Task: estimate the PBE result for AuInSeTe in P3m1, no. 156 (P = 2 GPa).
Answer: relative volume variation -4.568 %